Simulation summary

Q: What does HISS give for the (11-20) surface of F6FeLiRa (space group P312) (d_slab = 8.0 Å)?
A: The EA is 3.56 eV.